{"formula": "anatase titanium dioxide", "sg": "I41/amd", "case": "vanadium substitutional on titanium, biaxial ε∥ = +0.75% on (001), 25% V", "xc": "DFT-r2SCAN", "net magnetic moment of the simulation cell (spin only) [μB]": 1, "maximum spin magnetic moment on a single atom [μB]": 0.762}
{"formula": "boron phosphide", "sg": "P-6m2", "case": "neutral vacant phosphorus site (site 1 of 2), 36-atom simulation cell", "xc": "DFT-PBEsol", "net magnetic moment of the simulation cell (spin only) [μB]": 1, "maximum spin magnetic moment on a single atom [μB]": 0.284}
{"formula": "AlB3P4", "sg": "P-43m", "case": "neutral P interstitial, 32-atom cell", "xc": "PBE+D3(BJ)", "net magnetic moment of the simulation cell (spin only) [μB]": 1, "maximum spin magnetic moment on a single atom [μB]": 0.245}
{"formula": "magnesium orthosilicate", "sg": "I41/amd", "case": "gallium substitutional on silicon, 1 of 4 replaced", "xc": "r²SCAN+rVV10", "net magnetic moment of the simulation cell (spin only) [μB]": 1, "maximum spin magnetic moment on a single atom [μB]": 0.146}
{"formula": "MgO2Zn", "sg": "P3m1", "case": "nitrogen substitutional on oxygen (site 2 of 6), 4.17% N substitution", "xc": "DFT-PBE", "net magnetic moment of the simulation cell (spin only) [μB]": 0.999, "maximum spin magnetic moment on a single atom [μB]": 0.379}
{"formula": "Ga3Al9O16N2", "sg": "P1", "case": "far pair", "xc": "DFT (LDA)", "net magnetic moment of the simulation cell (spin only) [μB]": 2, "maximum spin magnetic moment on a single atom [μB]": 0.891}
{"formula": "CuGaO8W2", "sg": "P2", "case": "nitrogen substitutional on oxygen (site 3 of 4), 12.5% N substitution", "xc": "DFT-r2SCAN", "net magnetic moment of the simulation cell (spin only) [μB]": 1, "maximum spin magnetic moment on a single atom [μB]": 0.649}
{"formula": "FeH8Mg2Sr", "sg": "P-3m1", "case": "neutral vacant hydrogen site (next to 1 Fe), 36-atom simulation cell", "xc": "DFT-PBE", "net magnetic moment of the simulation cell (spin only) [μB]": 1, "maximum spin magnetic moment on a single atom [μB]": 0.530}
{"formula": "HfSiC2", "sg": "P3m1", "case": "Al substituting for Si (site 2 of 2), 1 in 8", "xc": "DFT-PBE", "remark": "doubtful", "net magnetic moment of the simulation cell (spin only) [μB]": 0.472, "maximum spin magnetic moment on a single atom [μB]": 0.055}
{"formula": "Mn2SeTe", "sg": "R-3m", "case": "neutral vacant selenium site, 28-atom simulation cell", "xc": "PBE+U", "remark": "doubtful", "net magnetic moment of the simulation cell (spin only) [μB]": 0.453, "maximum spin magnetic moment on a single atom [μB]": 4.457}
{"formula": "Al2B3N5", "sg": "R3m", "case": "silicon substitutional on aluminum (site 2 of 2), 1 of 8 replaced", "xc": "HSE06+D3(BJ)", "remark": "doubtful", "net magnetic moment of the simulation cell (spin only) [μB]": 0.500, "maximum spin magnetic moment on a single atom [μB]": 0.011}
{"formula": "cubic strontium titanate", "sg": "Pm-3m", "case": "neutral vacant strontium site, 40-atom simulation cell", "xc": "DFT-PBE", "remark": "doubtful", "net magnetic moment of the simulation cell (spin only) [μB]": 0.118, "maximum spin magnetic moment on a single atom [μB]": 0.006}
{"formula": "GeO8Si3", "sg": "Cmmm", "case": "bismuth substitutional on silicon (site 2 of 2), 1 of 6 replaced", "xc": "DFT-PBE", "remark": "doubtful: the moment doesn't fit the electron count, so bands are partly filled on this k-mesh", "net magnetic moment of the simulation cell (spin only) [μB]": 0.716, "maximum spin magnetic moment on a single atom [μB]": 0.118}
{"formula": "pyrargyrite (silver thioantimonite)", "sg": "R3c", "case": "tin substitutional on antimony, 1 of 6 replaced", "xc": "DFT (LDA)", "remark": "doubtful", "net magnetic moment of the simulation cell (spin only) [μB]": 0.386, "maximum spin magnetic moment on a single atom [μB]": 0.107}
{"formula": "Al2GaN3", "sg": "Cm", "case": "neutral vacant nitrogen site (site 3 of 6), 36-atom simulation cell", "xc": "DFT-PBE", "remark": "doubtful: the moment doesn't fit the electron count, so bands are partly filled on this k-mesh", "net magnetic moment of the simulation cell (spin only) [μB]": 0.777, "maximum spin magnetic moment on a single atom [μB]": 0.127}
{"formula": "Mg3PbSe2Te2", "sg": "R3m", "case": "silver substitutional on magnesium (site 1 of 3), 1 of 12 replaced", "xc": "DFT-PBE", "remark": "doubtful: the moment doesn't fit the electron count, so bands are partly filled on this k-mesh", "net magnetic moment of the simulation cell (spin only) [μB]": 0.558, "maximum spin magnetic moment on a single atom [μB]": 0.072}
{"formula": "AlIn2N3", "sg": "P3m1", "case": "mercury substitutional on aluminum, 1 of 4 replaced", "xc": "vdW-DF-C09", "remark": "doubtful: a missing or small moment may come from starting with too little spin, or none", "net magnetic moment of the simulation cell (spin only) [μB]": 0.000, "maximum spin magnetic moment on a single atom [μB]": 0.000}
{"formula": "InAlO3", "sg": "P63/mmc", "case": "neutral Al vacancy, 30-atom cell", "xc": "PBE+D3(BJ)", "net magnetic moment of the simulation cell (spin only) [μB]": 3, "maximum spin magnetic moment on a single atom [μB]": 0.342}
{"formula": "CaZnF4", "sg": "Cmmm", "case": "Al substituting for Ca, 1 in 4", "xc": "DFT-PBEsol", "remark": "doubtful", "net magnetic moment of the simulation cell (spin only) [μB]": 0.077, "maximum spin magnetic moment on a single atom [μB]": 0.011}
{"formula": "gallium arsenide", "sg": "Cmc21", "case": "neutral vacant arsenic site, 32-atom simulation cell, +1% equibiaxial strain parallel to (10-10)", "xc": "DFT-PBE", "remark": "doubtful", "net magnetic moment of the simulation cell (spin only) [μB]": 0.044, "maximum spin magnetic moment on a single atom [μB]": 0.007}
{"formula": "ClFPb", "sg": "Pmmn", "case": "neutral vacant chlorine site, 24-atom simulation cell, -2% equibiaxial strain parallel to (100)", "xc": "DFT-PBEsol", "net magnetic moment of the simulation cell (spin only) [μB]": 1, "maximum spin magnetic moment on a single atom [μB]": 0.027}
{"formula": "GeN4Si2", "sg": "P21/m", "case": "neutral vacant silicon site (site 2 of 2), 42-atom simulation cell", "xc": "DFT-r2SCAN", "net magnetic moment of the simulation cell (spin only) [μB]": 4, "maximum spin magnetic moment on a single atom [μB]": 0.681}
{"formula": "kyanite (Al2SiO5)", "sg": "P-1", "case": "Mg substituting for Al (site 2 of 4), 1 in 8", "xc": "DFT-PBEsol", "remark": "doubtful", "net magnetic moment of the simulation cell (spin only) [μB]": 0.445, "maximum spin magnetic moment on a single atom [μB]": 0.050}
{"formula": "ScInAl2O6", "sg": "R3", "case": "neutral In vacancy, 40-atom cell", "xc": "DFT-r2SCAN", "net magnetic moment of the simulation cell (spin only) [μB]": 3, "maximum spin magnetic moment on a single atom [μB]": 0.625}